Simulation summary

Calculations on a (001) film of KF (about 14 Å thick, with Rb for the outermost K) with HSE06@PBE yield an ionization potential (IP) of 7.15 eV.

With PBE+D3(BJ), we obtain for the (100) face of alpha-cristobalite silicon dioxide [P4_12_12, #92] (t_film = 7.5 Å) an ionization potential (IP) of 8.02 eV. Experiment gives SiO2 (amorphous) an ionisation energy of 9.4 eV.

Calculations on a sheet of GeSb2Se4 with rev-vdW-DF2 (remark: doubtful) yield an ionization potential (IP) of 5.01 eV.

Calculations on the (110) surface of rock-salt BaS [Fm-3m] (11.2 Å film) with DFT (PBEsol) yield an ionization potential (IP) of 3.75 eV. Measurements on BaS (cubic, Fm-3m) find an ionisation energy of 4.9 eV (298 K, photoelectric threshold).

Calculations on the (10-10) face of potassium aluminum molybdate (KAlMo2O8) [P-3m1, #164] (t_film = 4.9 Å) with HSE06@PBE yield an ionization potential (IP) of 7.44 eV.

Calculations on a sheet of Bi2Sb2S3Te2Se [Cm] (1 layer) with HSE06@PBE (remark: doubtful) yield an ionization potential (IP) of 5.35 eV.

Calculations on a 2D sheet of lithium tellurite (Li2TeO3) [C2/c, #15] (number of layers: 1) with PBE+D3(BJ) yield an ionization potential (IP) of 5.44 eV.

With PBE0@PBE, we obtain for the (11-20) face of Cd3SeTe2 [P3m1, #156] (t_film = 9.2 Å) an ionization potential (IP) of 6.30 eV.

Calculations on the (11-20) face of Y2ScInN4 [R-3m, #166] (t_film = 5.0 Å) with HSEsol yield an ionization potential (IP) of 3.65 eV.

With DFT (PBE), we obtain for a (100) film of ZrO2 (about 9 Å thick, with Hf for the outermost Zr) an ionization potential (IP) of 5.16 eV.

Calculations on the (001) face of SiSn [Pmma, #51] (18.1 Å film with H-terminated surfaces) with hybrid DFT (HSE06) yield an ionization potential (IP) of 4.46 eV.

Calculations on a 2D sheet of WMoSe3Te [Pmc2_1, #26] (number of layers: 2) with DFT (PBE) (remark: doubtful) yield an ionization potential (IP) of 5.26 eV.

Calculations on the (100) face of Na4ZrCO6 [C2, #5] (t_film = 14.0 Å) with HSE06@PBE yield an ionization potential (IP) of 5.71 eV.

Calculations on a slab cut parallel to the (110) plane of gallium(III) nitride (GaN) (about 11 Å thick, with aluminum in place of the outermost gallium) with DFT (PBEsol) yield an ionization potential (IP) of 5.50 eV.

Calculations on the (001) face of bismuth(III) arsenate (BiAsO4) [I4_1/a, #88] (t_film = 5.8 Å) with LAK yield an ionization potential (IP) of 7.59 eV.

With DFT (PBE), we obtain for the (100) face of CdHgS2 [Pmn2_1, #31] (t_film = 4.2 Å) an ionization potential (IP) of 5.92 eV.

With DFT (r2SCAN), we obtain for the (10-11) face of SnGe2 [P-3m1, #164] (3.5 Å film with H-terminated surfaces) an ionization potential (IP) of 4.61 eV.

With DFT (PBE), we obtain for the (11-20) face of PbCdSSe [P3m1, #156] (t_film = 4.1 Å) an ionization potential (IP) of 5.26 eV.

With HSE06@PBE, we obtain for a sheet of Al5GaTe3Se3 (remark: doubtful) an ionization potential (IP) of 5.80 eV.

Calculations on a 2D sheet of InGaSeTe [R3m, #160] (number of layers: 1) with PBE+D3(BJ) (remark: doubtful) yield an ionization potential (IP) of 5.12 eV.

With PBEsol+D3(BJ), we obtain for the (11-20) face of MgZn3O4 [P3m1, #156] (t_film = 6.6 Å) an ionization potential (IP) of 5.90 eV.

With DFT (PBEsol), we obtain for Cl substituting for O (Cl_O) (site 2 of 2) in a sheet of molybdenum dibromide dioxide (MoO2Br2) (doped with 25% chlorine) an ionization potential (IP) of 5.71 eV.

Calculations on a 2D sheet of BiSbTe3 [R3m, #160] (number of layers: 2) with PBE+D3(BJ) (remark: doubtful) yield an ionization potential (IP) of 4.87 eV.

Calculations on the (100) face of SiGeO4 [P2_1, #4] (t_film = 13.0 Å) with DFT (r2SCAN) yield an ionization potential (IP) of 7.19 eV.

With hybrid DFT (HSE06), we obtain for the (11-20) face of HgZnTe2 [R3m, #160] (t_film = 8.9 Å) an ionization potential (IP) of 5.52 eV.

With HSEsol, we obtain for the (110) face of lithium antimonide (Li3Sb) [Fm-3m, #225] (t_film = 18.5 Å) an ionization potential (IP) of 4.33 eV. When Li3Sb (α, Na3As type, P63/mmc) is measured, the ionisation energy is 3.9 eV (photoemissive threshold).

Calculations on a neutral Se-site vacancy (V_Se) (site 2 of 6) in a sheet of Bi3SbSe6 (supercell size: 20 atoms) with PBE+D3(BJ) (remark: doubtful) yield an ionization potential (IP) of 5.08 eV.

Calculations on the (11-20) face of potassium yttrium tetrafluoride (KYF4) [R-3m, #166] (t_film = 5.9 Å) with DFT (PBEsol) yield an ionization potential (IP) of 7.87 eV.

Calculations on the (110) face of YSc4N5 [I4/m, #87] (t_film = 20.4 Å) with DFT (PBE) yield an ionization potential (IP) of 3.87 eV.

With r2SCAN+D4, we obtain for a sheet of Cd3Br4Cl2 [P-1] (1 layer) an ionization potential (IP) of 7.74 eV.

Calculations on the (100) face of Pb2SSe [Pmmn, #59] (t_film = 4.3 Å) with DFT (PBE) yield an ionization potential (IP) of 4.83 eV.

Calculations on the (100) face of rutile germania [P4_2/mnm, #136] (t_film = 11.2 Å) with PBE+D3(BJ) yield an ionization potential (IP) of 8.32 eV.